{"compound": "yttrium nickel boride (YNiB2)", "space_group": "Amm2", "system": "on the lattice of YNiC2", "method": "HSE06", "calculated band gap E_g [eV]": 0.0}
{"compound": "Na2ZnGeTe4", "space_group": "I-4", "method": "PBEsol", "calculated band gap E_g [eV]": 0.9}